Calculated properties

Task: estimate the r²SCAN molecular dynamics result for the recoil ejection of GeH2 from the surface of (100)-oriented Si₀.₅Ge₀.₅ (2×1 reconstruction, starting termination of one H per dimer atom, subsequent HCl uptake of 2.4 nm⁻²) (GeH₂ with 2 Ge-Si bonds to the surface given 6.415 eV of translational energy straight out along the normal, its Ge starting 3.18 Å under the highest atom, single run in a 1.22 nm² cell at 0 K).
Answer: out-of-plane translational kinetic energy of the GeH₂ group at time 13.99 fs 5.49 eV, out-of-plane translational kinetic energy of the GeH₂ group at time 27.19 fs 4.01 eV, out-of-plane translational kinetic energy of the GeH₂ group at time 44.79 fs 2.32 eV, out-of-plane translational kinetic energy of the GeH₂ group at time 71.19 fs 0.78 eV, out-of-plane translational kinetic energy of the GeH₂ group at time 118.8 fs 0.26 eV and out-of-plane translational kinetic energy of the GeH₂ group at time 176.91 fs 0.25 eV

Q: What does r²SCAN give for Mo substituting for Si at the coincidence interface of tetragonal WSi2(110) with Ti-terminated TiN(111) (one solute atom per 0.71 nm², matched at 4:9 surface cells, rotated by 0.2°, TiN strained by 1.2% and 0.4%) (remark: not checked against measurements; an idealized interface, with no sites tried inside the TiN; the conductor would break within itself first)?
A: The substitutional-solute segregation energy to the WSi₂ fracture surface from bulk WSi₂ (negative for favorable segregation) is -3.49 eV.

Task: estimate the HISS result for N_O defect near the interface between amorphous Al₂O₃ and the amorphous InGaZnO₄ beneath it (3-coordinated site (all Al) in amorphous Al₂O₃, 1.4 Å away from interface 2) (remark: one site in one model; not converged with the cell's size; the same calculation in HSE06 missed its lab check).
Answer: effective correlation energy U (negative for negative-U behavior), charge state +1 -0.80 eV

Task: estimate the r²SCAN result for an O atom (bonded to 2 In, 1 Ga and 1 Zn; 2.74 Å from the defect) at interstitial H (charge -1; as a hydroxyl; nearest metals Ga at 2.5 Å, In at 2.6 Å, In at 2.7 Å, Zn at 2.8 Å and In at 2.8 Å) in amorphous In-Ga-Zn-O (In:Ga:Zn = 3:1:1) (remark: such values missed their lab check; a learned potential made the glass; it may ionize in a larger cell; metals trap two of the electrons, and in HSE06 such forms are almost never as stable as charge +1).
Answer: electric quadrupole coupling constant C_Q of the O-17 nucleus -2.31 MHz and EFG asymmetry parameter η 0.84

Task: estimate the rev-vdW-DF2 result for CH₃ adsorbed on Ru(101̄5) precovered with 1.2 dmpd per nm² (1.69 nm² cell, dmpd: 2,4-dimethylpentadienyl).
Answer: total net Bader charge summed over the adsorbate atoms -0.31 e, ΔΦ_ads -0.04 eV and highest unscaled harmonic adsorbate frequency ω_max 2997 cm-1

Task: estimate the r²SCAN + one-dimensional multiphonon theory with HSE06 coupling result for the P_C–v_C center in 4H-SiC in P6₃mc (h and k C sites, moment 1 μB for q = +2 and 0 μB for q = +1, metastable structure for q = +2) (remark: such values missed their lab check badly, and real capture can be far faster).
Answer: hole capture cross-section σ_p at 300 K via direct multiphonon emission, defect charge q = +1 before capture 5.7e-17 cm²

Q: What does r²SCAN+rVV10 give for a top Sc atom (originally bonded to 5 O) carrying 1 OCH3 (the surface has 1 H on its O atoms) on adsorbate-free Sc₂O₃(111) (bixbyite) (1.67 nm² slab cell)?
A: The Bader atomic charge of Sc is 2.07 e, the total Bader charge on the ligands is -0.76 e, the outward shift of the Sc atom is -0.06 Å, the shortest Sc-surface bond distance, d_min is 2.00 Å and the no. of Sc-surface bonds left is 4.

Q: What does LDA on r²SCAN+rVV10 geometries give for a shorted Hf₀.₅Zr₀.₅O₂-based FeCAP (Pca21 phase, (111) orientation) with Pt(111) electrodes (idealized single-domain stack with sharp interfaces, ordered alloy film of 10 cation planes, its in-plane lattice imposed on cubic close-packed Pt, polarization taken as the change from cubic fluorite) (remark: the same calculation in HSE06 missed its lab check; an electrode reconstructed)?
A: The φ_Bn at the interface where P points from the electrode into the film is 2.08 eV, the electron injection barrier at the electrode to which the polarization points is 2.05 eV, the Schottky barrier for holes Φ_Bp (P away from the contact) is 1.89 eV and the hole SBH at the interface on the head side of the polarization vector is 1.92 eV.